Computed values

compound & system & method & remark & result \\
\hline
amorphous SiO$_2$ with a methylated surface, used as a model of SiOCH, having 2.8 Si-CH$_3$ and 1.4 OH per square nanometer & triisobutylaluminium adsorbed on a full inhibitor layer of (dimethylamino)trimethylsilane (bound by SiMe3(NMe2) + H* → SiC3H9* + C2H7N; 0.7 per nm²), simulation cell cross-section 1.45 nm² & rev-vdW-DF2//r2SCAN+rVV10 & not checked against measurements; one patch of a glass that a learned potential made; the slab may have a lower form & non-dissociative adsorption energy (negative if bound) -0.80 eV \\
amorphous HfO$_2$ with 6.7 OH/nm² & reaction OctPO3H2 → C8H18O3P* + H* (by O-H scission; OctPO3H2 = octylphosphonic acid), simulation cell cross-section 2.39 nm² & r2SCAN+rVV10 & this method missed its lab check on barriers; a lower path may exist; one patch of a glass that a learned potential made & energy barrier with respect to the adsorbed state 0.03 eV; apparent barrier (transition state vs. separated reactants) -2.36 eV \\
bare Ru(0001) & reaction HfCp(NMe2)3 → C11H22HfN3* + H* (by C-H scission; HfCp(NMe2)3 = (cyclopentadienyl)tris(dimethylamido)hafnium) at a full inhibitor layer of benzenethiol (bound by PhSH → C6H5S* + ½ H2; 1.9 per nm²), 1.57 nm² cell & optB88-vdW//r2SCAN+rVV10 & not checked against measurements; the inhibitors move aside, over an unknown barrier & apparent barrier (transition state vs. separated reactants) 0.27 eV; energy barrier with respect to the adsorbed state 1.29 eV; ΔE$_{TS}$, inhibited minus uninhibited surface, each at its best site 2.44 eV; reaction energy before product desorption, relative to the separated reactants -0.35 eV \\
clean tungsten (110) surface & reaction Hf(NMe2)4 → C8H23HfN4* + H* (by C-H scission; Hf(NMe2)4 = tetrakis(dimethylamido)hafnium) at a full inhibitor layer of imidazole (bound by imidazole → C3H3N2* + ½ H2; 6.1 per nm²), less one molecule per cell,, simulation cell cross-section 1.48 nm² & optB88-vdW//r2SCAN+rVV10 & not checked against measurements; the inhibitors move aside, over an unknown barrier & apparent barrier (transition state vs. separated reactants) 0.86 eV; energy barrier with respect to the adsorbed state 2.14 eV; ΔE$_{TS}$, inhibited minus uninhibited surface, each at its best site 3.79 eV \\
Si$_{0.5}$Ge$_{0.5}$(100) surface with each dimer's Si bearing OH and its Ge bearing H, on alternate sides of the dimer row & reaction O-H* + MoCl5 → O-MoCl4* + HCl, cell footprint 1.22 nm², gas pressure set to 10 Pa & transition-state theory on HSE06-D3(BJ)//r2SCAN+rVV10 & r2SCAN+rVV10 missed its lab check on sticking probabilities; its electronic state is in doubt; one random arrangement of the alloy & base-10 logarithm of the per-site net rate in s⁻¹ at 150 °C, assuming no competing reactions 4.2; base-10 logarithm of the per-site net rate in s⁻¹ at 250 °C, assuming no competing reactions 4.1; base-10 logarithm of the per-site net rate in s⁻¹ at 350 °C, assuming no competing reactions 4.1; base-10 logarithm of the per-site net rate in s⁻¹ at 450 °C, assuming no competing reactions 4.1 \\
amorphous Si$_3$N$_4$ with 4.3 × 10¹⁴ F/cm² and 4.3 × 10¹⁴ NH/cm² & reaction N-H* + Mo(PhEt)2 → N-Mo(PhEt)(PhEt·H)* (Mo(PhEt)2 = bis(ethylbenzene)molybdenum), cell footprint 1.16 nm², gas pressure set to 10 Pa & transition-state theory on rev-vdW-DF2//r2SCAN+rVV10 & this method missed its lab check on sticking probabilities; a lower path may exist; a structure isn't fully relaxed; crowded by its periodic images; its edge-sharing tetrahedra may be unusually reactive; one patch of a glass that a learned potential made; the product can fall back, so it assumes a further step that takes 1 s; the slab has a lower form; with estimated vibrations & base-10 logarithm of the per-site net rate in s⁻¹ at 150 °C, assuming no competing reactions -20.7; base-10 logarithm of the per-site net rate in s⁻¹ at 250 °C, assuming no competing reactions -19.8; base-10 logarithm of the per-site net rate in s⁻¹ at 350 °C, assuming no competing reactions -19.2; base-10 logarithm of the per-site net rate in s⁻¹ at 450 °C, assuming no competing reactions -18.7 \\
Co(0001) surface with complete fcc-hollow H coverage against amorphous SiO$_2$ with an OH density of 4.1 nm⁻² & initial uptake of Mo(CO)6 with no inhibitor, 10 Pa precursor partial pressure & transition-state theory on optB88-vdW//r2SCAN+rVV10 (no better than guessing on published processes) & r2SCAN+rVV10 missed its lab check on sticking probabilities; first steps on ideal surfaces, not a film's selectivity; one patch of a glass that a learned potential made; the limits are for a further step that takes 1 s or no time; the slab has a lower form; this approach missed its lab check on selectivity & lower limit of log10 of the uptake rate on H-covered Co over that on SiO$_2$ at 150 °C -11.3; lower limit of log10 of the uptake rate on H-covered Co over that on SiO$_2$ at 250 °C -11.7; lower limit of log10 of the uptake rate on H-covered Co over that on SiO$_2$ at 350 °C -11.9; upper limit of log10 of the uptake rate on H-precovered Co divided by that on SiO$_2$ at 150 °C -7.1; upper limit of log10 of the uptake rate on H-precovered Co divided by that on SiO$_2$ at 250 °C -5.8; upper limit of log10 of the uptake rate on H-precovered Co divided by that on SiO$_2$ at 350 °C -4.9 \\
amorphous WO3 with 4.1 OH per nm² (a model of tungsten's native oxide), carrying the product of O-H* + MoCp2H2 → O-MoH2(C5H5)* + CpH & reaction MoH2(C5H5)* + H2 → MoH3* + CpH, simulation cell cross-section 1.46 nm² & HSE06-D3(BJ)//r2SCAN+rVV10 & not checked against measurements; one patch of a glass that a learned potential made & reaction energy to the fully separated products, referenced to the separated reactants 1.85 eV \\